Simulation summary

At the HSE06 on r2SCAN geometries level, an O atom (neighbours Ga at 1.82 Å (which has 4 O), Zn at 1.90 Å (4 O), In at 2.15 Å (5 O); 2.56 Å from the defect) at interstitial H (charge 0; as H on metal; nearest metals Zn at 1.8 Å, In at 2.7 Å, In at 3.0 Å, Zn at 3.4 Å and Zn at 3.5 Å) in low-density a-InGaZnO4 model with ρ = 5.24 g·cm⁻³ (remark: a learned potential made the glass; this form is never the stable one in HSE06) shows a ¹⁷O isotropic hfcc of -36.6 MHz, a ¹⁷O hyperfine principal value (smallest in magnitude) of -21.8 MHz, an oxygen-17 principal hyperfine parameter A of intermediate magnitude of -22.1 MHz and a ¹⁷O HFC tensor principal value of greatest magnitude of -66.0 MHz.